DFT results

formula & symmetry & functional & wavelength (dip in reflectance) [nm] & reflectance (dip in reflectance) [%] \\
\hline
RuTi$_{5}$ & No. 194 & r²SCAN & 510 & 50 \\
B2 ZnYb & - & r²SCAN & 520 & 47 \\